{"compound": "α-cristobalite SiO2 cut along the (101) plane and hydroxylated to 4.9 Q³ Si–OH groups per nm²", "system": "etch step (*O)Si(CH3)3 + HCl(g) → *OH + SiCl(CH3)3(g) (HCl breaking the last Si-O back bond), 1.63 nm² supercell", "method": "HSE06-D3(BJ)//r2SCAN+rVV10 with a ωB97M-V cluster correction", "remark": "not checked against measurements", "adsorption energy E_ads before reaction (negative = exothermic) [eV]": -0.20, "ΔE_rxn with reactants and products at infinite separation [eV]": 0.36, "reaction energy from separated reactants to adsorbed products [eV]": -0.20, "E_des of the gaseous product [eV]": 0.55}
{"compound": "Si(100)-(2×1), with one H on each dimer atom", "system": "reaction Si-H* + Si2H6 → Si-SiH3* + SiH4 (ligand exchange on a hydrogen-ended surface), 1.18 nm² cell", "method": "HSE06-D3(BJ)//r2SCAN+rVV10 with a ωB97M-V cluster correction", "remark": "not checked against measurements", "adsorption energy E_ads of the reactant (negative = exothermic) [eV]": -0.51, "reaction energy with reactants and products at infinite separation [eV]": -0.38, "reaction energy from isolated reactants to adsorbed products (before desorption) [eV]": -0.58, "energy of desorption of the volatile reaction product [eV]": 0.21}
{"compound": "Si0.5Ge0.5(100)-2×1 capped with one F per dimer atom", "system": "etch step (*Ge)2(*SiF)GeF + HF(g) → (*Ge)2GeF2 + *SiHF (HF breaking the Ge-Si dimer bond), surface unit cell of 1.22 nm²", "method": "RPBE//r2SCAN+rVV10", "remark": "not checked against measurements; one random arrangement of the alloy", "E_ads before reaction (negative = bound) [eV]": -0.01, "ΔE_rxn (separated reactants → product) [eV]": -0.21}
{"compound": "β-Si3N4 (10-10) surface with NH2 and NH densities of 4.5 and 4.5 nm⁻², respectively", "system": "reaction NH2* + HCOOH → O2CH* + NH3 (surface group's replacement), surface cell area 1.32 nm²", "method": "ωB97M-V//r2SCAN+rVV10 with a CCSD(T) cluster correction", "remark": "not checked against measurements", "E_ads before reaction (negative = bound) [eV]": -0.79, "energy of the separated products relative to the separated reactants [eV]": -0.60, "reaction energy from separated reactants to adsorbed products, before desorption [eV]": -0.96, "desorption energy of the volatile product [eV]": 0.36}